Q: What does LAK on r2SCAN geometries give for an In atom (bonded to 4 O at 2.03 to 2.10 Å) in amorphous In-Zn oxide (In:Zn = 1:2) (defect-free, quenched sample 2) (remark: such values missed their lab check, which had only other elements; a learned potential made the glass)?
A: The ¹¹⁵In quadrupolar coupling constant C_Q is -197 MHz.

Q: What does LAK on r2SCAN geometries give for an In atom (with a share of the trapped electrons; neighbours O at 2.12, 2.16, 2.20 and 2.24 Å; nearest metal In at 2.87 Å; 2.98 Å from the defect) at interstitial H (charge -1; as a hydroxyl; nearest metals In at 2.7 Å, In at 2.7 Å, Ga at 2.9 Å, In at 3.0 Å and In at 3.0 Å) in amorphous indium-gallium oxide (1:1 In:Ga) (remark: such values missed their lab check, which had only other elements; a learned potential made the glass; metals trap two of the electrons, and in HSE06 such forms are almost never as stable as charge +1)?
A: The ¹¹⁵In quadrupolar coupling constant C_Q is 166 MHz and the EFG asymmetry parameter η is 0.30.

Task: estimate the HSE06 on r2SCAN geometries result for an In atom (bonded to 5 O at 2.04 to 2.25 Å) (the higher in coupling of 2 such) in amorphous indium-gallium oxide (3:1 In:Ga) (defect-free, quenched sample 1) (remark: such values missed their lab check, which had only other elements; a learned potential made the glass).
Answer: ¹¹⁵In quadrupolar coupling constant C_Q 251 MHz

Task: estimate the HSE06 on r2SCAN geometries result for an In atom (with a share of the trapped electrons; neighbours O at 2.07, 2.14, 2.16 and 2.21 Å; nearest metal Ga at 2.68 Å; 2.1 Å from the defect) at an O vacancy holding one H (charge -1; as H on metal; the missing O was bonded to 1 In and 2 Ga; nearest metals Ga at 1.8 Å, Ga at 1.8 Å, In at 2.1 Å, Ga at 3.6 Å and Ga at 3.6 Å) in amorphous InGaZnO_x (In/Ga/Zn molar ratio 2/3/1) (remark: such values missed their lab check, which had only other elements; a learned potential made the glass; it may ionize in a larger cell; metals trap two of the electrons, and in HSE06 such forms are almost never as stable as charge +1).
Answer: ¹¹⁵In quadrupolar coupling constant C_Q 363 MHz and EFG asymmetry parameter η 0.08